Simulation summary

When an ordered monolayer of the carboxylic acid C13H10O2 (R-COOH → RCOO* + H*, R = biphenyl-4-yl, H* on a surface anion) on pristine m-HfO2(001) is calculated with r2SCAN+rVV10 on rev-vdW-DF2 geometries (remark: this kind of calculation missed its lab check; at one density or more, includes a rearrangement of the surface), the energetically most favourable coverage on a per-molecule basis, of 2.53 and 3.79 is 2.53 molecules/nm². When hydroxylated rutile SnO2(110) with 4.7 terminal and 4.7 bridging OH per nm², 9.3 OH per nm² of which were then replaced by Br (lateral cell area of 1.29 nm²) is calculated with r2SCAN+rVV10 (remark: sensitive to the slab's thickness), the nbb,broken per simulation cell is 0. When interstitial H near the interface of pseudomorphic In0.5Ga0.5As on InP(001) (3.1 Å into the In0.5Ga0.5As from interface 1, bonded to 1 As at charge +1, bonded to 1 Ga at charge -1, Fermi level at the VBM of In0.5Ga0.5As, against H2 molecules) is calculated with r2SCAN (remark: one site in one model; its depth differs with its charge; not checked against measurements), the formation energy, charge state -1 is 1.91 eV. We ran PBEsol on cubic FeAl (space group No. 221) (tensile axis ∥ [110], all other σij = 0) and found that its true stress in tension at 1% strain is 3.00 GPa, its true stress in tension at 2.5% strain is 7.28 GPa and its true stress in tension at 5% strain is 13.8 GPa.